Within r²SCAN+rVV10, Al0.63Zr0.37O1.69 glass (remark: a learned potential made the glass) is found to have a density of 4.220 g/cm³, a Young's modulus of 151 GPa, a mean coordination of the cations of 5.33, a mean bond length of 1.955 Å and a formation energy of -3.39 eV/atom.
In0.52Zn0.25Zr0.13W0.1O1.59 glass was studied in r²SCAN+rVV10 (remark: a learned potential made the glass), where its density equals 6.521 g/cm³, its Young's modulus equals 106 GPa, its mean coordination of the cations equals 5.42, its mean bond length equals 2.094 Å and its formation energy equals -2.09 eV/atom.
S0.616Se0.164Ge0.15Sb0.07 glass was studied in a learned potential, where its density equals 2.933 g/cm³, its number density equals 33.90 atoms/nm³ and its mean coordination equals 2.396.
Within r²SCAN+rVV10, Te0.55Sb0.27As0.18 glass (remark: a learned potential made the glass) is found to have a density of 5.697 g/cm³, a Young's modulus of 21.2 GPa, a mean coordination of 2.62, a mean bond length of 2.798 Å and a formation energy of 0.0490 eV/atom.
amorphous Ge31As18S41Se10 was studied in r²SCAN+rVV10 (remark: a learned potential made the glass), where its density equals 3.610 g/cm³, its Young's modulus equals 23.3 GPa, its mean coordination equals 2.79, its mean bond length equals 2.331 Å and its formation energy equals -0.163 eV/atom.
Sn0.8In0.12Si0.08O1.94 glass was studied in r²SCAN+rVV10 (remark: a learned potential made the glass), where its density equals 6.252 g/cm³, its Young's modulus equals 116 GPa, its mean coordination of the cations equals 5.76, its mean bond length equals 2.058 Å and its formation energy equals -1.84 eV/atom.
Hf0.45Ta0.33Al0.22O2.06 glass was studied in r²SCAN+rVV10 (remark: a learned potential made the glass), where its density equals 7.837 g/cm³, its Young's modulus equals 122 GPa, its mean coordination of the cations equals 5.82, its mean bond length equals 2.013 Å and its formation energy equals -3.37 eV/atom.
Within r²SCAN+rVV10, Ta0.78Hf0.22O2.39 glass (remark: a learned potential made the glass) is found to have a density of 7.888 g/cm³, a Young's modulus of 100 GPa, a mean coordination of the cations of 5.82, a mean bond length of 1.994 Å and a formation energy of -3.16 eV/atom.
amorphous Fe74B15W11 was studied in r2SCAN (remark: a learned potential made the glass), where its density equals 9.228 g/cm³, its mean coordination equals 12.3, its mean bond length equals 2.535 Å and its formation energy equals 0.132 eV/atom.
amorphous Zn64Ga36 oxide was studied in r²SCAN+rVV10 (remark: a learned potential made the glass), where its density equals 5.430 g/cm³, its Young's modulus equals 98.4 GPa, its mean coordination of the cations equals 4.30, its mean bond length equals 1.949 Å and its formation energy equals -1.73 eV/atom.
Within r²SCAN+rVV10, Ge0.4Se0.39Si0.21 glass (remark: a learned potential made the glass) is found to have a density of 4.258 g/cm³, a Young's modulus of 43.4 GPa, a mean coordination of 3.22, a mean bond length of 2.413 Å and a formation energy of -0.0884 eV/atom.
Within r²SCAN+rVV10, Al0.77B0.23Ox glass (remark: a learned potential made the glass) is found to have a density of 2.936 g/cm³, a Young's modulus of 139 GPa, a mean coordination of the cations of 4.35, a mean bond length of 1.748 Å and a formation energy of -3.05 eV/atom.
amorphous Nb50Ta50 oxide was studied in r²SCAN+rVV10 (remark: a learned potential made the glass), where its density equals 5.816 g/cm³, its Young's modulus equals 83.5 GPa, its mean coordination of the cations equals 5.69, its mean bond length equals 1.958 Å and its formation energy equals -2.93 eV/atom.
Te0.49Ge0.33In0.18 glass was studied in r²SCAN+rVV10 (remark: a learned potential made the glass), where its density equals 5.616 g/cm³, its Young's modulus equals 28.4 GPa, its mean coordination equals 3.24, its mean bond length equals 2.763 Å and its formation energy equals -0.0709 eV/atom.
amorphous Zn55Ga38In7 oxide was studied in r²SCAN+rVV10 (remark: a learned potential made the glass), where its density equals 5.515 g/cm³, its Young's modulus equals 100 GPa, its mean coordination of the cations equals 4.37, its mean bond length equals 1.957 Å and its formation energy equals -1.77 eV/atom.
Within r²SCAN+rVV10, amorphous Si82Mg12Ge6 oxide (remark: a learned potential made the glass) is found to have a density of 2.403 g/cm³, a Young's modulus of 67.9 GPa, a mean coordination of the cations of 4.06, a mean bond length of 1.686 Å and a formation energy of -2.88 eV/atom.
Within r²SCAN+rVV10, amorphous Zn74Ga20W6 oxide (remark: a learned potential made the glass) is found to have a density of 5.614 g/cm³, a Young's modulus of 83.9 GPa, a mean coordination of the cations of 4.30, a mean bond length of 1.954 Å and a formation energy of -1.72 eV/atom.
Within r²SCAN+rVV10, Se0.37Sb0.33Ge0.3 glass (remark: a learned potential made the glass) is found to have a density of 5.293 g/cm³, a Young's modulus of 30.9 GPa, a mean coordination of 3.00, a mean bond length of 2.608 Å and a formation energy of -0.0420 eV/atom.
Within r2SCAN, amorphous Co50Fe40Ta10 (remark: a learned potential made the glass) is found to have a density of 9.618 g/cm³, a mean coordination of 12.7, a mean bond length of 2.593 Å and a formation energy of 0.0590 eV/atom.
Within r²SCAN+rVV10, amorphous Sn42Ga31In27 oxide (remark: a learned potential made the glass) is found to have a density of 6.339 g/cm³, a Young's modulus of 127 GPa, a mean coordination of the cations of 5.52, a mean bond length of 2.049 Å and a formation energy of -1.83 eV/atom.
Within r2SCAN, amorphous Co63Ni23Hf14 (remark: a learned potential made the glass) is found to have a density of 10.29 g/cm³, a mean coordination of 12.4, a mean bond length of 2.582 Å and a formation energy of -0.0550 eV/atom.
Within r²SCAN+rVV10, ZnInOx glass (Zn:In = 71:29) (remark: a learned potential made the glass) is found to have a density of 6.103 g/cm³, a Young's modulus of 101 GPa, a mean coordination of the cations of 4.53, a mean bond length of 2.046 Å and a formation energy of -1.61 eV/atom.
Within r²SCAN+rVV10, amorphous In66Ga19Sn15 oxide (remark: a learned potential made the glass) is found to have a density of 6.527 g/cm³, a Young's modulus of 107 GPa, a mean coordination of the cations of 5.46, a mean bond length of 2.100 Å and a formation energy of -1.82 eV/atom.
Within r2SCAN, amorphous W57P25Si18 (remark: a learned potential made the glass) is found to have a density of 12.91 g/cm³, a mean coordination of 10.4, a mean bond length of 2.726 Å and a formation energy of 0.0481 eV/atom.